Computed values

| Crystal | Symmetry | Functional | Remark | Formation energy [eV per atom] | observed |
|---|---|---|---|---|---|
| Pb4SnSe5 | Immm | PET-OMat-S (machine-learned potential) | - | -0.54 | - |
| FeIr8 | I4/mmm | MACE-MPA-0 (machine-learned potential) | - | -0.02 | - |
| CuScBaTe$_{3}$ | P2$_{1}$/m, #11 | HSE06 | - | -1.39 | - |
| MoTi$_{4}$HfSi$_{4}$ | P4/m, #83 | vdW-DF-C09 | doubtful: it includes the strain energy of another functional's geometry | -0.78 | - |
| GaPdSc | Pnma, #62 | r2SCAN+SOC | - | -0.91 | - |
| VTi$_{3}$N$_{2}$ | Imma, #74 | r²SCAN | - | -1.37 | - |
| AlCd$_{2}$AgS$_{4}$ | I$\bar{4}$2m, #121 | LDA | doubtful: it includes the strain energy of another functional's geometry | -0.76 | - |
| Ta$_{2}$ZrGe$_{6}$ | C222, #21 | PET-MAD-S 1.6 (machine-learned potential) | - | -0.30 | - |
| ZrHf$_{2}$N$_{4}$ | Cmcm, #63 | HSE06 | - | -1.82 | - |
| purple plague (AuAl$_{2}$) | Fm$\bar{3}$m, #225 | GGA-PBEsol | - | -0.45 | formation enthalpy = -30.2 kcal/mol (298 K) |
| PdLaGeN | P4/nmm, #129 | vdW-DF-cx | doubtful: it includes the strain energy of another functional's geometry | -1.05 | - |
| TaRh2 | I41/amd | optB86b-vdW | doubtful: it includes the strain energy of another functional's geometry | -0.59 | - |